crystal	case	method	remark	C 1s binding energy (referenced to the vacuum level of the adsorbate-free surface, calibrated to one measured line) [eV]
unpassivated silicon (100) in the p(2×2) tilted-dimer structure	C atom (bonded to H, O and 2 C) of intact adsorbed iPrOH, at a coverage of 0.85/nm²	r2SCAN ΔSCF on r2SCAN+rVV10 geometries	less sure, as electrons probably drifted into a level that the hole pulls down	292.40